Simulation summary

DFT (LDA) run on MoS₄Ta (P-6m2), under +1% of biaxial strain in the (0001) plane finished: density of states within about 0.4 eV of the Fermi level = 0.340 states/eV per atom